crystal	theory	remark	adatom–Ru bond length (shortest) at the most stable site [Å]	vertical distance above the outermost atom of the clean surface, at the minimum-energy site [Å]	Bader charge at the lowest-energy site [e]	absolute value of the Hirshfeld-projected spin moment on the adatom, most stable site [μB]
single ruthenium adatom on ruthenium (0001) with nickel on a quarter of the top-layer lattice sites	r²SCAN+rVV10	the added element's arrangement is assumed	2.34	1.63	-0.06	0.00